formula  symmetry  system  functional  minimum optical phonon frequency ω$_{min}$ at the Γ point (imaginary modes negative) [cm^-1]
N1 Rb1 S3  R3m, rhombohedral  -  DFT (PBEsol)  59.33
Hg1 Mg1 S2  P3m1, trigonal  +2.25% uniaxial strain along [1-100], other dimensions held  DFT (PBEsol)  24.44